{"compound": "bismuth magnesium cadmium telluride (Bi2Mg16Cd7Te23)", "space_group": "#1", "method": "HSEsol", "volume [Å3/atom]": 33.9}